compound & space group & method & remark & result \\
\hline
FeNa$_2$O$_2$ & P$\bar{3}$m1 & PBEsol+DMFT & not the ground state & largest long-lived d-shell local moment in the paramagnetic state 4.794 μB; max. d-shell μ$_{inst}$ 4.813 μB \\
SnVZr & P4/nmm & PBEsol+DMFT & - & largest long-lived d-shell local moment in the paramagnetic state 0.285 μB; max. d-shell μ$_{inst}$ 1.945 μB; quasiparticle mass renormalisation 1.276 \\
Al$_6$TaTi & P4/mmm & PBEsol+DMFT & - & largest long-lived d-shell local moment in the paramagnetic state 0.127 μB; max. d-shell μ$_{inst}$ 1.660 μB; quasiparticle mass renormalisation 1.081 \\
TiNiIn5 & P4/mmm & PBEsol+DMFT & - & largest long-lived d-shell local moment in the paramagnetic state 0.415 μB; max. d-shell μ$_{inst}$ 1.752 μB; quasiparticle mass renormalisation 1.230 \\